DFT results

crystal, system, theory, remark, result
amorphous In-Ga-Zn oxide (In:Ga:Zn = 2:3:1), "In atom (bonded to 6 O at 2.13 to 2.27 Å), defect-free, quenched sample 5", r2SCAN, "such values missed their lab check, which had only other elements; a learned potential made the glass", ¹¹⁵In nuclear quadrupole coupling constant (C_Q) -91 MHz; quadrupolar asymmetry parameter ηQ 0.35
non-crystalline In–Ga–Zn oxide with [In]:[Ga]:[Zn] = 5:1:3, "In atom (bonded to 4 O; to 5 O without the defect; 2.02 Å from the defect) at an O vacancy (charge 0; the missing O was bonded to 2 In and 2 Zn; nearest metals Zn at 1.6 Å, Zn at 1.7 Å, In at 2.0 Å, In at 2.3 Å and Ga at 3.3 Å)", LAK on r2SCAN geometries, "such values missed their lab check, which had only other elements; a learned potential made the glass; the structure isn't a minimum in HSE06", ¹¹⁵In nuclear quadrupole coupling constant (C_Q) 195 MHz
non-crystalline In–Ga–Zn oxide with [In]:[Ga]:[Zn] = 3:1:1, "In atom (bonded to 5 O; 2.50 Å from the defect) at an O vacancy with one H 2.8 Å away (charge -1; as H on metal; the missing O was bonded to 3 In and 1 Ga; the metals nearest to the vacant site are Ga at 1.4 Å, In at 2.0 Å, In at 2.5 Å, In at 3.6 Å and Ga at 3.9 Å)", r2SCAN, "such values missed their lab check, which had only other elements; a learned potential made the glass; metals trap two of the electrons, and in HSE06 such forms are almost never as stable as charge +1", ¹¹⁵In nuclear quadrupole coupling constant (C_Q) -212 MHz; quadrupolar asymmetry parameter ηQ 0.24
non-crystalline In–Ga–Zn oxide with [In]:[Ga]:[Zn] = 3:2:1, "In atom (bonded to 6 O; 3.71 Å from the defect) at an O vacancy holding one H (charge +1; as H on metal; the missing O was bonded to 4 In; nearest metals In at 2.0 Å, In at 2.2 Å, In at 2.2 Å, In at 2.3 Å and Ga at 3.3 Å)", LAK on r2SCAN geometries, "such values missed their lab check, which had only other elements; a learned potential made the glass", ¹¹⁵In nuclear quadrupole coupling constant (C_Q) 258 MHz